Computed values

Ag1 Pt1 Sb1 (space group F-43m, #216) was studied in DFT (PBEsol) (remark: doubtful: two programs disagree under PBEsol), where its phonon-limited resistivity at 300 K equals 32.9 μΩ cm.
Ba1 La1 N1 O1 (space group R3m, #160) ((10-10) biaxial strain, ε = +1.5%) was studied in r2SCAN meta-GGA (remark: without LO-TO splitting), where its highest zone-center phonon frequency equals 448 cm-1.
Pb3 Si3 Sn2 (space group Cmm2, #35) was studied in DFT (PBEsol), where its formation energy equals 0.32 eV/atom.
Within RS-DDH, Zn2PBr (space group I-42d) (-0.5% uniaxial strain along [001]) is found to have a theoretical band gap of 2.99 eV.
Rb2CaMgF6 (space group Fm-3m) (at 4.5 GPa) was studied in DFT (PBEsol), where its volume equals 14.3 Å³/atom.
Within r2SCAN+SOC, Mo3 V6 W2 Zn1 (space group Immm, #71) is found to have a theoretical band gap of 0.00 eV.
T′-phase La2CuO4 (+3% biaxial strain parallel to (110), zero out-of-plane strain) was studied in PBEsol+DMFT (remark: doubtful: the run may have ended in a false, metastable or unconverged electronic or spin state), where its largest lasting moment of a d shell in the paramagnet equals 0.092 μB, its largest instantaneous moment of a d shell equals 0.660 μB and its mass enhancement of the quasiparticles equals 1.183.
HfPdAgIn (space group F-43m) was studied in HSE06 hybrid DFT, where its density of states within about 0.2 eV of the Fermi level equals 0.298 states/eV per atom, its mean Fermi velocity equals 6.631 10⁵ m/s, its shear modulus (Hill average) equals 34.99 GPa, its Young's modulus (Hill average) equals 96.63 GPa, its elastic constant C11 equals 148.3 GPa and its elastic constant C12 equals 128.8 GPa.